Formula  Symmetry  Case  Theory  Remark  Result
cubic gold  #225  dissolved Si  DFT-r2SCAN  this method missed its lab check on differences between solutes; this route is in doubt  equilibrium Ea for diffusion via vacancies, from the ground-state site 0.23 eV
a-InGaO (In:Ga = 1:2)  -  In atom (bonded to 6 O; 4.00 Å from the defect) at an O vacancy holding one H (charge -1; as H on metal; the missing O was bonded to 1 In and 2 Ga; nearest metals Ga at 1.8 Å, In at 2.1 Å, Ga at 2.4 Å, In at 3.0 Å and Ga at 3.6 Å)  DFT-r2SCAN  not checked against measurements; a learned potential made the glass; it may ionize in a larger cell; metals trap two of the electrons, and in HSE06 such forms are almost never as stable as charge +1; without the cell's charged background, about 0.2 eV higher per unit of positive charge; with the core hole its sign may differ  initial-state indium 1s core-electron binding energy minus its mean value in the film without defects -0.35 eV; initial-state In 1s core-level binding energy shift relative to the same atom in the defect-free structure 0.08 eV
AlI3(ads) on (Al,Ni)-terminated NiAl(110) with PF3(ads) already present at 3.2 nm⁻²  -  periodic surface cell of 0.94 square nanometres  rev-vdW-DF2  it may split as it lands  shortest adsorbate-to-substrate Al–Ni bond distance 2.32 Å; shortest adsorbate-to-substrate I–Ni bond distance 2.67 Å; shortest adsorbate-to-substrate I–Al bond distance 3.00 Å; d_max(Al-I) within the adsorbate 2.79 Å
a-GaZnO (Ga:Zn = 1:5)  -  O atom (bonded to 4 Zn; 3.25 Å from the defect) at interstitial H (charge -1; as a hydroxyl; nearest metals Zn at 2.3 Å, Zn at 2.4 Å, Zn at 2.5 Å, Ga at 2.5 Å and Zn at 2.7 Å)  DFT-r2SCAN  such values missed their lab check; a learned potential made the glass; metals trap two of the electrons, and in HSE06 such forms are almost never as stable as charge +1; includes a lasting rearrangement of the glass  ¹⁷O C_Q 1.13 MHz; EFG asymmetry parameter η 0.69
the reaction NiCp(NO)* → Ni(Cp)* + NO* on Si-terminated NiSi2(111) precovered with 7.8 Cl per nm²  -  1.15 nm² cell  harmonic transition-state theory on RPBE//rev-vdW-DF2  an adsorbed state may be short-lived; the surface itself rearranges; the layer rearranges into a higher form than its reference, and a lower one may exist; only an estimate, as no saddle converged; may be too fast, as any rise to the separated fragments isn't counted; the reactant is unbound in this method, so this means little  log10 of the forward rate coefficient in s⁻¹ at 200 °C -20.0; log10 of the forward rate coefficient in s⁻¹ at 300 °C -14.7; log10 of the forward rate coefficient in s⁻¹ at 400 °C -11.0
the reaction Al(C2H5)2(dmap)* → Al(C2H5)(dmap)* + C2H5* on Al/Cu-terminated η2-CuAl(001) (axes b < c < a)  -  dmap: 1-dimethylamino-2-propoxide  optB88-vdW//rev-vdW-DF2  the same calculation in rev-vdW-DF2 missed its lab check; the barrier may be too low, as DFT didn't follow the whole path; the barrier may be far too high, as the path may not begin at the reactant's lowest pose  forward barrier Ea,fwd, referenced to the adsorbed reactant 0.48 eV; apparent activation barrier, referenced to the gas-phase reactant -1.75 eV
clean Si(111)-(2×2) adatom reconstruction  -  reaction SiCl4(g) → SiCl3* + Cl* (dissociative adsorption; SiCl3 goes to the Si rest atom and Cl to the Si adatom) at an adatom and the nearest rest atom (bare Si and bare Si), computational cell spanning 1.54 nm^2  transition-state theory on RPBE//r²SCAN+rVV10  r2SCAN+rVV10 missed its lab check on barriers; the saddle may be that of another motion  log10 of the pseudo-first-order rate constant (s⁻¹) for reaction of a free site with the gas at 1 Torr and 400 °C -5.5; log10 of the pseudo-first-order rate constant (s⁻¹) for reaction of a free site with the gas at 1 Torr and 600 °C -3.9; log10 of the pseudo-first-order rate constant (s⁻¹) for reaction of a free site with the gas at 1 Torr and 800 °C -2.8; log10 of the pseudo-first-order rate constant (s⁻¹) for reaction of a free site with the gas at 1 Torr and 1000 °C -2.1
the gas-phase silylation ScCp2Cl + Si2H6 → Sc(SiH3)Cp2 + SiH3Cl  -  -  transition-state theory with Eckart tunneling on ωB97M-V//ωB97X-D3(BJ)  not checked against measurements  common logarithm of the limiting high-pressure reaction probability per collision at 100 °C -21.4; common logarithm of the limiting high-pressure reaction probability per collision at 200 °C -18.3; common logarithm of the limiting high-pressure reaction probability per collision at 300 °C -16.3; common logarithm of the limiting high-pressure reaction probability per collision at 400 °C -14.9
a-InZnO (In:Zn = 1:2)  -  Zn atom (neighbours O at 1.99, 1.99, 1.99 and 2.07 Å; H at 1.78 Å; nearest metal Zn at 2.93 Å; 1.78 Å from the defect) at an O vacancy with one H 2.9 Å away (charge -1; as H on metal; the missing O was bonded to 1 In and 3 Zn; the metals nearest to the vacant site are Zn at 1.5 Å, Zn at 1.6 Å, Zn at 1.9 Å, In at 2.7 Å and In at 2.9 Å)  r²SCAN ΔSCF  not checked against measurements; a learned potential made the glass; metals trap two of the electrons, and in HSE06 such forms are almost never as stable as charge +1; without the cell's charged background, about 0.2 eV higher per unit of positive charge  Zn 2p chemical shift in binding energy, referenced to the average of all Zn sites in the defect-free film -0.13 eV
the gas-phase dissociative ionization e⁻ + Hf(OMe)4(PMe3) → Hf(OMe)4⁺ + PMe3 + 2 e⁻  -  -  PBE0-D3(BJ)//ωB97X-D3(BJ)  not checked against measurements  Eth (thermochemical, 0 K) 9.47 eV
O vacancy with 2 added H atoms near the amorphous Al2O3/amorphous SiO2 interface  -  2.6 Å from interface 1 on the amorphous Al2O3 side  DFT-HSE06  one site in one model; a nearby site is lower; a lower state of another sort isn't counted; a lower structure may be missing; the passivant doesn't stay bonded at the defect; includes a wider rearrangement of the stack; not checked against measurements  ΔE of the passivation reaction with H2 molecules as reference, EF = midgap of a-Al2O3 (ΔE < 0 exothermic) -1.17 eV
dissociation of adsorbed RuO(OH) into adsorbed RuO2 and H on the Al/Ru-terminated RuAl(110) surface  -  -  optB88-vdW//rev-vdW-DF2  the same calculation in rev-vdW-DF2 missed its lab check  forward barrier Ea,fwd, referenced to the adsorbed reactant 1.00 eV
reaction Cu(iPr-amd)* → Cu(CH3CH(CH2)NC(CH3)NCH(CH3)CH3)* + H* on Al-terminated θ-CuAl2(001) precovered with 16.4 H per nm²  -  1.83 nm² cell, iPr-amd: N,N'-diisopropylacetamidinate  optB88-vdW//rev-vdW-DF2  the same calculation in rev-vdW-DF2 missed its lab check on clean surfaces' barriers; the surface itself rearranges; the layer rearranges into a higher form than its reference, and a lower one may exist; may include a further rebuilding of the surface  forward barrier Ea,fwd, referenced to the adsorbed reactant 1.99 eV; ΔETS relative to the clean surface (gas-phase reference for both) 0.58 eV
amorphous Ga-Zn oxide (Ga:Zn = 2:1)  -  Ga atom (bonded to 4 O; 3.51 Å from the defect) at interstitial H (charge -1; as a hydroxyl; nearest metals Ga at 2.4 Å, Zn at 2.7 Å, Ga at 2.8 Å, Ga at 3.0 Å and Ga at 3.0 Å)  LAK on r²SCAN geometries  such values missed their lab check; a learned potential made the glass; metals trap two of the electrons  ⁷¹Ga C_Q 15.9 MHz
wurtzite gallium nitride  -  Ga-site B neighboring Ga-site Ca, charge 0, Cs symmetry, local vibrational mode: the 8th highest of 9, in a phonon gap  DFT-r2SCAN  -  mode kinetic energy fraction on the defect B 0.20; fractional contribution to the kinetic energy of the mode from one nitrogen atom located 1.44 Å from the defect boron 0.19; kinetic energy distribution (KED) fraction for the more strongly contributing of 2 N atoms located 1.54 Å from the defect B 0.19; fractional contribution to the mode's kinetic energy from the smaller contributor of 2 nitrogen atoms 1.54 Å from the defect's boron 0.19; kinetic energy distribution (KED) fraction for one calcium atom in the vicinity of the defect 0.05
aqueous oxidation of the Ge-Ge bond of GeH3-GeH3 (a cluster model of germanium) by H2O2 with HCl  -  extra explicit H2O: 3, etchant: 1 M and preassociated, oxidation: single-step  r²SCAN-D4/SMD//B3LYP-D4  this method missed its lab check; the change with temperature is unreliable; ωB97M-V's barriers for Ge and SiGe are far above those from measured etch rates  log10 of the pseudo-first-order Eyring rate constant per bond in s⁻¹ at 80 °C and 1 mol/L preassociated etchant -3.0
zinc-blende boron arsenide  -  interstitial Cl, net charge +1 e  r²SCAN + T-matrix  not checked against measurements; rough, as an atom is too loosely held to be harmonic  lowest frequency of resonant phonon scattering, identified from phase shifts, sharp or broad 1.9 THz
interstitial Ga atom in a-SiO2 with an OH:Si ratio of 1:6  -  mean of per-cell minimum-energy sites  DD-PBE0 on r²SCAN geometries  not checked against measurements; the glass is a bond-switching model  transition level (3+/+) above Ev 3.42 eV; donor level (+/0) above Ev 7.31 eV
Li/Ta co-substituted AlN in the layered hexagonal phase, kept flat, with cation-site fractions of 4.17% and 4.17%, respectively  -  fully relaxed, single Al44Li2Ta2N48 SQS  r²SCAN+rVV10  -  V per cation 19.73 Å3; ratio of lattice constants c/a 1.260
bare (111)-oriented copper surface  -  C atom (in C10H10La; bonded to H, 2 C and La; one of 10 alike) of reacted LaCp3 (split into C10H10La (on Cu) and C5H5 (on Cu)), areal coverage of 1.14 per square nanometer  r²SCAN ΔSCF on r²SCAN+rVV10 geometries  not checked against measurements; other products may be lower  initial-state part of the C 1s shift (relative to C bonded to H, 2 C and La in gaseous LaCp3, after adding the adsorbate-free surface's work function) 1.37 eV
cubic vanadium nitride  #225  [100] tensile deformation with full transverse and shear relaxation  DFT-r2SCAN  in r2SCAN the structure is unstable, or nearly so, even before it's strained; run without spin, though a magnetic state lies lower at the highest stress  true tensile stress at 15% strain 33.2 GPa; true tensile stress at 17.5% strain 32.8 GPa; true tensile stress at 20% strain 31.8 GPa
gas-phase reaction Rh(hfac)(CO)2 + SiH2Cl2 → Rh(SiH2Cl)(hfac)Cl(CO)2  -  hfac: hexafluoroacetylacetonate  r²SCAN-D4//ωB97X-D3(BJ)  the same calculation in ωB97M-V missed its lab check on transition metals' reaction enthalpies; a species has a lower, rearranged form  molar reaction enthalpy ΔrH at T = 298 K 33.6 kJ mol⁻¹
baddeleyite (zirconia)  -  Zr-site Mg neighboring Zr-site Ti, charge -1, spin 1/2, about C1 symmetry, nucleus: O with 3 Zr at 2.03 to 2.18 Å, 2.93 Å from the atom with the most spin  r²SCAN on HSE06 geometries  this charge is never the stable one; in a test radical the isotropic part was over 25% off the all-electron value  isotropic hyperfine parameter a for ¹⁷O -4.98 MHz; uniaxial hyperfine constant b of the oxygen-17 nucleus (A∥ = a + 2b) -5.17 MHz
amorphous InGaZnO_x (In/Ga/Zn molar ratio 2/3/1)  -  O atom (bonded to 3 In and 1 Ga; 3.01 Å from the defect) at an O vacancy (charge 0; the missing O was bonded to 2 In and 2 Ga; nearest metals Ga at 1.7 Å, In at 1.9 Å, Ga at 2.6 Å, In at 2.7 Å and Ga at 3.6 Å)  HSE06 on r²SCAN geometries  such values missed their lab check; a learned potential made the glass  ¹⁷O C_Q -3.37 MHz